Simulation summary

Crystal; System; Method; Remark; Transition-state energy relative to the adsorbed state [eV]; Saddle-point energy relative to the separated reactants [eV]; Ea,rev (from adsorbed products) [eV]; max(Ej − Ei) over all states i and later states j of the reaction path, including the desorbed state [eV]
α-cristobalite SiO2(101) with 4.9 single silanols per nm²; "reaction O-Ru(C5H5)(CO)2* + H2O → O-Ru(OH)(CO)2* + CpH (co-reactant's ligand exchange; following O-H* + RuCpEt(CO)2 → O-Ru(C5H5)(CO)2* + C2H6; the grafted Ru is bonded to one O of the surface), 1.63 nm² cell"; rev-vdW-DF2//r2SCAN+rVV10; r2SCAN+rVV10 missed its lab check on barriers; 1.61; 0.98; 0.39; 2.89